According to r²SCAN+D3(BJ), SrTl [Pm-3m] has a computed band-gap energy of 0.00 eV. According to WC, zinc-blende MgSe [F-43m] has a CBM effective mass of 0.18 m_0.